First-principles data

crystal & case & method & remark & result \\
\hline
aqueous oxidation of the Si-Si bond of SiH2(OH)-SiH2PH2 (a cluster model of phosphorus-doped silicon) by peracetic acid & 3 further explicit waters, etchant at 1 mol/L, multistep oxidation & LC-ωPBE-D3(BJ)/SMD//B3LYP-D4 & this method missed its lab check; in ωB97M-V/SMD it lies below a neighboring minimum, so is no barrier from that side & free energy of activation from the separated reactants to the first transition state at 25 °C (Si–O bond formation with 2 hydrogen transfers) 71.5 kJ/mol \\
amorphous In-Ga-Zn oxide (In:Ga:Zn = 1:4:1) & Zn atom (bonded to 4 O; 3.51 Å from the defect) at interstitial H (charge -1; as H on metal; nearest metals Ga at 1.6 Å, Ga at 2.5 Å, In at 2.7 Å, Ga at 2.9 Å and Ga at 3.4 Å) & LAK on r2SCAN geometries & such values missed their lab check; a learned potential made the glass; usually not the lowest form at this charge & nuclear quadrupole coupling constant C_Q of ⁶⁷Zn -26.5 MHz \\
one Ag atom on defect-free freestanding single-layer 1T-SnS$_{2}$ & where it lands & r2SCAN+rVV10 & the spin state depends on the k-mesh & site-projected moment of Ag (Hirshfeld scheme) 0.05 Bohr magnetons; net magnetic moment (spin) 1 Bohr magnetons \\
hydroxylated ZrO$_{2}$($\bar{1}$11) in the monoclinic phase, with 4.5 bridging OH/nm² & MoO2Cl2 adsorbed on a full inhibitor layer of trimethoxy(propyl)silane (bound by Si(nPr)(OMe)3 + H* → SiC5H13O2* + CH4O; 2.3 per nm²), 1.33 nm² cell & transition-state theory on HSE06-D3(BJ)//r2SCAN+rVV10 & not checked against measurements; with estimated vibrations & base-10 logarithm of the rate constant for desorption of the intact molecule in s⁻¹ at 250 °C 13.0 \\